Simulation summary

| Formula | System | Theory | Remark | Result |
|---|---|---|---|---|
| CH2 adsorbed on Ru(0001) precovered with 1,5-cyclooctadiene at 1.3 molecules per nm² | 1.59 nm² cell, cod: 1,5-cyclooctadiene | RPBE//rev-vdW-DF2 | the same calculation in rev-vdW-DF2 missed its lab check on clean surfaces | formation energy relative to CH4(g) and H2(g) 1.00 eV |
| the reaction Si2Cl6* → SiCl2SiCl3* + Cl* on Si-terminated Mo3Si(110) precovered with 5.9 Br per nm² | 1.35 nm² cell | r²SCAN+rVV10//rev-vdW-DF2 | the same calculation in rev-vdW-DF2 missed its lab check on clean surfaces' barriers; DFT didn't follow the whole path | forward barrier E_a,fwd, referenced to the adsorbed reactant 1.36 eV; apparent activation barrier, referenced to the gas-phase reactant 0.89 eV |
| interstitial H near the interfaces of the ZrO2/SiO2 stack on Si(001) | at 0.7 Å from interface 2 into a-SiO2 (first a-SiO2/ZrO2 interface), q = +1: bonded to 1 O, q = -1: bonded to 1 Si | r2SCAN | one site in one model; shallow levels aren't counted; includes a wider rearrangement of the stack; its depth differs with its charge | stable charge state q for E_F = E_V (Si) 1 e; equilibrium defect charge for the Fermi level at E_C of Si -1 e |
| fluorinated ZnO(10-10) surface of wurtzite, 11.9 F per nm² | surface Zn atom (bonded to 2 O and 2 F, and to F of the adsorbate; 2.7 Å below the adsorbate-free surface's top heavy atom) beside reacted HF (split into F (on Zn) and H (on O)), adsorbed at an areal density of 0.75/nm² | PBEsol ΔSCF on r²SCAN+rVV10 geometries | its lab check passed, but had no case like this; the surface is metastable, as it has a lower form; its calibration, in a metal, may not carry over; other products may be lower | Zn 2p3/2 BE (vs. E_vac of the adsorbate-free surface, one-point calibration to experiment) 1028.42 eV |